Simulation summary

formula  symmetry  method  atomic volume [Å³ per atom]
hexagonal SrPt2Zn3  P6/mmm, #191  r2SCAN  18.3